Simulation summary

DFT-r2SCAN gives Li$_{5}$Nb$_{6}$O$_{18}$ (space group P1, no. 1) an atomic volume of 11.0 Å3/atom.